DFT results

crystal; space group; system; method; remark; energy of formation [eV/atom]; measured
Co4NbMn; F-43m; 1 + 1 superlattice; RPA@PBEsol; doubtful: it includes the strain energy of another functional's geometry; -0.13; -
Au3RbKCsAs2; R3m; 1 + 1 superlattice; rSCAN; doubtful: it includes the strain energy of another functional's geometry; -0.57; -
GaIr3Y2; R-3m; -; DFT-HSE06; doubtful: it includes the strain energy of another functional's geometry; -0.95; -
A15 Nb3Si; Pm-3n; -; DFT-r2SCAN; -; -0.41; -
A15 V3Sn; Pm-3n; -; DFT-r2SCAN; -; -0.11; formation enthalpy -66.9 kJ/mol (cubic, 298 K)
Co2C; Pnnm; -; PET-OMat-S (machine-learned potential); -; 0.08; formation enthalpy 16.8 kJ/mol (298 K)
NiCo; P4/nmm; -; DFT-PBEsol; -; 0.00; -
Na2SrSeS; P-3m1; 2 + 2 superlattice; DFT-PBEsol; -; -1.46; -
oP10-CrB4; -; -; PET-OMat-S (machine-learned potential); -; -0.29; -
Hg2Cd2SeTe3; P3m1; 2 + 2 superlattice; SCAN; doubtful: it includes the strain energy of another functional's geometry; -0.36; -
Al4IrNiLu2; Amm2; 1 + 1 superlattice; MACE-MPA-0 (machine-learned potential); -; -0.77; -
Ga2ZnCuZr2Hf2; R-3m; 2 + 2 superlattice; DFT-r2SCAN; -; -0.34; -